O3 Sc3 Se1 (R-3)
functional: r2SCAN meta-GGA
n-type DOS effective mass: 0.75 m_e
effective conduction band density of states (300 K): 1.6e+19 cm^-3
energy offset of the second conduction band from the first: 0.24 eV
m_h: 3.5 m_e
m_h* (DOS): 11 m_e
valence band effective density of states N_v at 300 K: 9.5e+20 cm^-3

Cu1 Ni1 Pd6 (C2/m)
functional: r2SCAN meta-GGA
volume scaling exponent of the magnetic moment: 0.36
inverse volume compressibility: 176 GPa